Computed values

Crystal & System & Theory & Remark & Energy of mixing from Ga3TeSe2 and Ga3TeS2 as such sheets [meV/atom] \\
\hline
Ga6Te2SeS3 & sheet & GGA-PBEsol & doubtful: it includes the strain energy of another functional's geometry & 0.951 \\